- TiSi2S4Br3 [Imma, orthorhombic]: HSE06 theoretical minimum direct band gap 2.34 eV
- Mn5O8 [C2/m, monoclinic]: HSE06 theoretical minimum direct band gap 2.65 eV, crystal density 4.94 g/cm³; vs observed: density 4.85 g/cm³ (monoclinic, 293 K)
- AgHgAlI6 [Fdd2, orthorhombic]: HSE06 theoretical minimum direct band gap 2.77 eV
- KBa2BrO6 [Fm-3m]: HSE06 theoretical minimum direct band gap 3.56 eV
- Mg4Sb2S [I-4m2]: HSE06 theoretical minimum direct band gap 1.89 eV
- LiBaSb [I41md, tetragonal]: HSEsol theoretical minimum direct band gap 1.42 eV, theoretical energy gap including spin-orbit interaction 1.26 eV, crystal density 4.75 g/cm³, ΔE vs. competing phases 63 meV per atom
- K2AgVSe4 [Fddd, orthorhombic]: HSE06 theoretical minimum direct band gap 2.08 eV
- thallium gallium ditelluride [I4/mcm, tetragonal]: HSE06 theoretical minimum direct band gap 1.01 eV